C₅Si₃ in Amm2; HSE06 (remark: doubtful); computed band gap 0.51 eV